Formula & Symmetry & System & Functional & Remark & Result \\
\hline
monoclinic BiSbTe3 & P2/m & Cu_Bi center, ordered phase of the alloy & r2SCAN+rVV10 & - & d_min(Cu–Te), q = -2 2.52 angstrom; off-center displacement of Cu (charge state -2) 1.13 angstrom \\
Al(C2H5)3 on Al/Rh-terminated RhAl(110) with 4.0 preadsorbed C2H5 per nm² & - & supercell area of 1.01 nm² & rev-vdW-DF2 & it may split as it lands & net adsorbate charge (Bader partitioning of the electron density) 0.24 e; change in work function due to adsorption 0.00 eV; maximum harmonic vibrational wavenumber of the adsorbate 3038 cm⁻¹ \\
bare C54-TiSi2(001) & - & F atom (in F4Ta; bonded to Ta, and to Ti of the surface; one of 2 alike) of reacted TaF5 (split into F4Ta (on Si and Ti) and F (on Ti)), coverage 0.64 per nm² & r2SCAN ΔSCF on r2SCAN+rVV10 geometries & its lab check passed, but had no case like this; the thin slab distorts; the surface is metastable, as it has a lower form; other products may be lower & F 1s BE (vs. E_F, one-point calibration to experiment) 685.23 eV \\
amorphous 3:1:1 indium-gallium-zinc oxide & - & O atom (bonded to 2 In and 2 Zn; 3.58 Å from the defect) at an O vacancy with one H 2.1 Å away (charge -1; as H on metal; the missing O was bonded to 1 In and 3 Zn; the metals nearest to the vacant site are Zn at 1.6 Å, Zn at 1.9 Å, In at 2.0 Å, Zn at 2.7 Å and Zn at 3.3 Å) & r2SCAN & not checked against measurements; a learned potential made the glass; it may ionize in a larger cell; metals trap two of the electrons, and in HSE06 such forms are almost never as stable as charge +1; without the cell's charged background, about 0.2 eV higher per unit of positive charge; with the core hole its sign may differ & initial-state oxygen 1s core-electron binding energy minus its mean value in the film without defects 0.07 eV; initial-state O 1s core-level binding energy shift relative to the same atom in the defect-free structure 0.05 eV \\
NiCl2(ad) + Al(CH3CH(CH2)CH3)3(ad) → NiCl(ad) + Al(CH3CH(CH2)CH3)3Cl(ad) on Ni2Al3(10-11) (Al-terminated) & - & - & rev-vdW-DF2 & this method puts whole depositions too far uphill & reaction energy for separately adsorbed reactants and products -0.06 eV \\
amorphous gallium zinc oxide with an atomic Ga:Zn ratio of 1:1 & - & O atom (bonded to 2 Ga and 1 Zn; 2.65 Å from the defect) at an O vacancy holding one H (charge -1; as H on metal; the missing O was bonded to 2 Ga and 2 Zn; nearest metals Ga at 1.7 Å, Zn at 2.1 Å, Ga at 2.3 Å, Zn at 2.4 Å and Zn at 2.8 Å) & r2SCAN & such values missed their lab check; a learned potential made the glass; it may ionize in a larger cell; metals trap two of the electrons; the sign means little, as η is near 1 & nuclear quadrupole coupling constant C_Q of ¹⁷O -4.36 MHz; asymmetry η_Q of the quadrupole coupling tensor 0.98 \\
hydroxylated anatase TiO2(001), with 4.7 terminal OH per nm² & - & O atom (in C6H18N3O3Ti; bonded to 2 O) of the adsorbed product of the step O-Ti(NMe2)3* + O3 → O-Ti(NMe2)2(NMeCH2-OOOH)* (earlier: Ti(NMe2)4 binds at O-H and loses NMe2 as HNMe2), coverage 0.78 per nm² & r2SCAN+rVV10 & the real surface's full reconstruction is left out; the product may have lower forms & smallest bond length d(O–O) 1.41 angstrom; d_max(O–O) 1.45 angstrom; height along the surface normal, measured from the adsorbate-free slab's topmost heavy atom 1.6 angstrom \\
gaseous NbCl5(PMe3) & - & name: pentachloro(trimethylphosphine)niobium & ωB97M-V//ωB97X-D3(BJ) & - & energy change of the cation on relaxation from the neutral geometry -0.80 eV; energy change of the anion on relaxation from the neutral geometry -0.38 eV \\
fluorinated α-Al2O3(0001) with 15.3 F/nm² & - & ligand transfer F* + CH3COCl → Cl* + CH3COF, which hands Cl to a top Al atom (originally bonded to 3 O and 3 F), 1.37 nm² supercell & RPBE//r2SCAN+rVV10 & r2SCAN+rVV10 missed its lab check on barriers; a higher saddle may lie on the way; a surface atom is also pulled from its site; the products lie above the transition state; the saddle covers only part of the step & activation energy from the adsorbed state 1.76 eV; relative energy of the transition state, with the separated reactants as zero 1.90 eV \\
gaseous Se(vinyl)2 & - & name: divinylselenium & binary-encounter-Bethe (BEB) theory on Hartree-Fock orbitals with an ωB97M-V threshold & this method missed its lab check & maximum total electron ionization cross section σ_max 13.7 Å² \\
Ruddlesden-Popper phase Ca5Ti4O13 & - & fully relaxed, space group Cmc2_1, axes of the ideal Ruddlesden-Popper cell with a ≤ b & PBEsol & the same calculation in r2SCAN+rVV10 missed its lab check; the cell is polar, so this may be a frozen ferroelectric's response & soft TO mode frequency for E ∥ a 42 cm⁻¹; soft phonon frequency for polarization along b 42 cm⁻¹; soft TO mode frequency for E ∥ c 204 cm⁻¹; a-axis soft-mode contribution normalized to the a-axis ionic dielectric constant 0.62; relative contribution of the soft mode to the lattice dielectric constant along b 0.62; Δε_soft/ε_ion along c 0.28 \\
3C-carborundum & F-43m & Mn_Si center, 3C polytype, charge -1, spin 2, about Cs symmetry, nucleus: Si with 4 C at 1.86 to 1.90 Å, 3.07 Å from the atom with the most spin, mean of 4 alike, the higher in isotropic coupling's size of 2 such & DD-PBE0 on HSE06 geometries & - & Voronoi spin population of the atom 0.018 electrons \\
asymmetric-dimer Si0.5Ge0.5(100)-p(2×2) dosed from the pristine state to 8.2 adsorbed Br per nm² & - & 1.23 nm² supercell & r2SCAN+rVV10 & a rebuilt layer, which a real surface needn't reach; one random arrangement of the alloy & number of severed backbonds in the slab cell 13 \\
moly disulfide & - & recoiling S atom, 2H polytype, 3 Mo bonds, 150-atom cell, 0 K, lattice relaxed with r2SCAN+rVV10, recoil direction [-1 0.24 0.76 0.03], 38° from a bond, straight path passing 0.9 Å from the S atom 3.0 Å ahead, single trajectory, initial kinetic energy 18.8 eV & r2SCAN molecular dynamics & - & displacement of the primary knock-on atom from its lattice site at 442.89 fs 5.55 angstrom \\
gaseous AsH2(hmds) & - & name: (bis(trimethylsilyl)amino)arsine & binary-encounter-Bethe (BEB) theory on G0W0 levels//ωB97X-D3(BJ) & not checked against measurements & ⟨σ_ion v⟩ for Maxwellian electrons at kT_e = 2 eV 8.8e-16 m³/s; ⟨σ_ion v⟩ for Maxwellian electrons at kT_e = 3 eV 7.2e-15 m³/s; ⟨σ_ion v⟩ for Maxwellian electrons at kT_e = 5 eV 4.7e-14 m³/s; ⟨σ_ion v⟩ for Maxwellian electrons at kT_e = 10 eV 2.4e-13 m³/s \\
CHOH adsorbed on the Mo(321) surface precovered with 10.8 × 10^14 F atoms/cm² & - & supercell area of 1.11 nm² & RPBE//rev-vdW-DF2 & the same calculation in rev-vdW-DF2 missed its lab check on clean surfaces & formation energy (gas-phase references: CH4, H2O, H2) 2.88 eV; adsorption energy relative to that on the clean surface (positive = destabilized) 1.15 eV \\
HfO2 (polar orthorhombic Pca2₁) doped with Sc on 12.5% of the cation sublattice and charge-balanced by vacancies on 3.12% of O sites & - & coherent with the (001) plane of the polar phase at -2% biaxial strain, in its own most stable orientation, one SQS supercell (Hf28Sc4O62) & r2SCAN & not checked against measurements & energy above the polar Pca2_1 film -24.2 meV per formula unit \\
vacant O site with H and F introduced, near the interface of amorphous Al2O3 on amorphous SiO2 & - & a-Al2O3 side of interface 1, d = 0.6 Å & HISS & one site in one model; a lower structure may be missing; includes a wider rearrangement of the stack; not checked against measurements & reaction energy of passivation referenced to H2 and F2 molecules (exothermic < 0), Fermi level at amorphous Al2O3 mid-gap -5.87 eV; HF-based passivation reaction energy (negative if exothermic), Fermi energy at mid-gap of amorphous Al2O3 -2.83 eV \\
perovskite-type KTaO3 & - & (110) film at +2% biaxial strain, space group Cmm2, pseudocubic axes a ≤ b & LDA & the same calculation in r2SCAN+rVV10 missed its lab check; the cell is polar, so this may be a frozen ferroelectric's response; r2SCAN+rVV10 missed a lab check of how strain shifts anatase's soft mode; the soft mode is very sensitive to the pseudopotentials & soft TO mode frequency for E ∥ a 110 cm⁻¹; soft phonon frequency for polarization along b 110 cm⁻¹; soft TO mode frequency for E ∥ c 187 cm⁻¹; a-axis soft-mode contribution normalized to the a-axis ionic dielectric constant 0.52; relative contribution of the soft mode to the lattice dielectric constant along b 0.52; Δε_soft/ε_ion along c 0.88 \\
m-hafnium(IV) oxide & - & Ta_Hf–Al_Hf pair, charge -1, spin 1/2, about C1 symmetry, nucleus: Hf with 7 O at 2.05 to 2.29 Å, 3.24 Å from the atom with the most spin & HSE06 & - & Voronoi spin population of the atom 0.036 electrons; d-projected spin magnetization within the atom's PAW sphere 0.030 electrons \\
the aqueous conversion of [Ga(C3H4N2)3(H2O)3]³⁺ (octahedral, singlet, ligand bound by 3 ring N, protonated at ring N ×3) to [Ga(C3H4N2)3(H2O)2]³⁺ (trigonal bipyramidal, singlet, ligand bound by 3 ring N, protonated at ring N ×3) & - & balanced by liquid water; ligand, in any protonation state: imidazole & LC-ωPBE-D3(BJ)/SMD//B3LYP-D4 with no outer waters & not checked against measurements & Gibbs energy change under standard-state conditions at 25 °C 8.0 kJ/mol \\
transition state of the gas-phase ligand exchange Rh(Me-amd)(CO)2 + Al(CH3)3 → Rh(CH3)(CO)2 + Al(Me-amd)(CH3)2 & - & singlet path, step 1 of 2; Me-amd: N,N'-dimethylacetamidinate & ωB97X-D3(BJ) & - & r_Rh–N (bond cleaved in the reaction) 2.10 angstrom; bond order (Mayer) of the Rh–N bond broken on going from reactants to products 0.54; r_Al–C (bond cleaved in the reaction) 2.06 angstrom; bond order (Mayer) of the Al–C bond broken on going from reactants to products 0.79; distance between the Rh and C atoms that become bonded in the reaction 2.50 angstrom; bond order (Mayer) of the Rh–C bond formed on going from reactants to products 0.33 \\
amorphous indium gallium oxide with an atomic In:Ga ratio of 1:2 & - & O atom (neighbours In at 2.11 Å (which has 6 O), In at 2.20 Å (5 O), In at 2.24 Å (5 O), In at 2.29 Å (6 O)), defect-free, melt-quenched sample 2, broadened by 1 eV, energy scale aligned to the experimental peak of ZnO & r2SCAN with a full core hole & not checked against measurements; a learned potential made the glass & O K-edge absorption cross section at the 1st of 4 peaks 1.06 Mb; cross section at the 2nd of 4 maxima in the O K-edge NEXAFS 0.71 Mb; O K-edge XANES peak cross-section (peak 3 of 4) 0.73 Mb; O K-edge XAS peak cross-section (peak 4 of 4) 0.40 Mb \\
amorphous Al2O3 on the (-201) surface of β-Ga2O3 & - & O vacancy (charge 0; 0.8 Å into the β-Ga2O3 from the interface; nearest its centre are Ga at 1.5 Å, Ga at 1.9 Å and Ga at 2.3 Å) in a stack & PBEsol on HSE06 geometries & atoms' shifts narrowly missed their lab check; one small model of the interface; the glass has partly ordered & defect-induced ΔE_B(O 1s) (initial state, one atom 2.9 Å from the defect center, lower of 2 distinct values there) -0.02 eV; defect-induced initial-state O 1s binding-energy shift for one atom 2.9 Å from the defect center (higher-valued of 2 site types at that distance) 0.26 eV; defect-induced ΔE_B(O 1s) (initial state, one atom 3.0 Å from the defect center, lower of 2 distinct values there) -0.28 eV; defect-induced initial-state O 1s binding-energy shift for one atom 3.0 Å from the defect center (higher-valued of 2 site types at that distance) 0.18 eV; defect-induced ΔE_B(O 1s) (initial state, averaged over 3 atoms 3.1 Å from the defect center) 0.00 eV; initial-state contribution to the defect-induced Al 2p binding-energy shift of an atom 3.1 Å from the defect's center 0.03 eV \\
HCOOH(a) → COOH(a) + H(a) on the Ir(100) facet & - & - & r2SCAN+rVV10//rev-vdW-DF2 & not checked against measurements & reaction energy for separately adsorbed reactants and products -1.14 eV \\
hydroxylated monoclinic ZrO2 (-111) facet with 4.5 μ-OH groups per nm² & - & surface Zr atom (bonded to 6 O, and to N of the adsorbate; 1.4 Å below the adsorbate-free surface's top heavy atom; one of 2 alike) beside intact adsorbed Hf(NEtMe)4, surface coverage 0.75 nm⁻² & HSE06 ΔSCF on r2SCAN+rVV10 geometries & its lab check passed, but had no case like this; its calibration, in a metal, may not carry over; at best metastable, as a reacted form is lower; a bond of the surface opens; less sure for a transition metal in a compound & Zr 3d5/2 BE (vs. E_vac of the adsorbate-free surface, one-point calibration to experiment) 186.14 eV \\
hexagonal cadmium monosulfide & P63mc & wurtzite-type, stretched along [0001] with transverse and shear stresses relaxed to zero & r2SCAN & - & E (small strain) 64 GPa \\
fluorinated bixbyite Y2O3(111), with 3.1 bridging F per nm² & - & C atom (in C2H5S; bonded to 2 H, C and S) of reacted EtSH (split into C2H5S (on Y) and H (on O)), coverage 0.52 per nm² & PBEsol ΔSCF on r2SCAN+rVV10 geometries & not checked against measurements; other products may be lower & core-level C 1s binding-energy shift relative to C bonded to 2 H, C and S in gaseous EtSH -1.57 eV \\
HfF4(-111) facet & - & reaction Hf* + 4 F* + 2 H(Me2amd)(g) → Hf vacancy + HfF2(Me2amd)2(g) + 2 HF(g) (Me2amd = N,N'-dimethylacetamidinate) at a top Hf atom (originally bonded to 6 F), 1.78 nm² supercell & ωB97M-V//r2SCAN+rVV10 & r2SCAN+rVV10 missed its lab check on which materials etch & overall reaction energy per atom removed 3.47 eV \\
amorphous indium gallium oxide with an atomic In:Ga ratio of 1:1 & - & In atom (bonded to 5 O; 3.27 Å from the defect) at an O vacancy holding two H (charge 0; as two H on metals; the missing O was bonded to 2 In and 2 Ga; nearest metals Ga at 2.2 Å, Ga at 2.2 Å, In at 2.3 Å, In at 2.8 Å and In at 3.4 Å) & r2SCAN & not checked against measurements; a learned potential made the glass; with the core hole its sign may differ & initial-state indium 1s core-electron binding energy minus its mean value in the film without defects 0.20 eV; initial-state In 1s core-level binding energy shift relative to the same atom in the defect-free structure 0.04 eV \\
SiH3CH3* → SiH2CH3* + H* reaction on CO-precovered (6.2 CO/nm²) RuSi(110) of CsCl type with Ru/Si termination & - & supercell area of 0.97 nm² & harmonic transition-state theory on r2SCAN+rVV10//rev-vdW-DF2 & the same calculation in rev-vdW-DF2 missed its lab check on clean surfaces' barriers & log10 of the reverse rate coefficient in s⁻¹ per surface site at 300 °C, for unit coverages of the reacting species 3.5; common logarithm of the reaction probability per surface collision from the gas phase at 300 °C, layer blocking not included 0.0 \\
amorphous In-Ga oxide (In:Ga = 1:5) & - & H atom (neighbours Ga at 1.58 Å (which has 4 O), Ga at 2.15 Å (5 O); nearest O at 2.55 and 2.69 Å) at an O vacancy holding one H (charge +1; as H on metal; the missing O was bonded to 3 Ga; nearest metals Ga at 2.0 Å, Ga at 2.1 Å, Ga at 2.2 Å, In at 3.5 Å and In at 3.7 Å) & r2SCAN & such values missed their lab check, which had only other elements; a learned potential made the glass & ²H quadrupole coupling constant C_Q 0.082 MHz; asymmetry η_Q of the quadrupole coupling tensor 0.07 \\